Computed values

compound	symmetry	functional	remark	net spin moment [μ_B/atom]
CuYTe2	P-3m1, #164	r2SCAN+rVV10	-	0.0
hafnium nickel tin half-Heusler	-	r2SCAN+rVV10	-	0.0
Mo3Nb2Te10	C2/m, #12	r2SCAN+D4	-	0.0
AgIrY2	Fm-3m, #225	r²SCAN	-	0.0
sodium arsenide	P6_3/m, #176	r2SCAN+rVV10	-	0.0
Sr3As2S6	C2/c	optB86b-vdW	-	0.0
Hf2Pr2O7	Fd-3m, #227	r²SCAN	4f moments left out	0.0
TlCd2InO6H4F2	P1, #1	HSE06+D3	-	0.0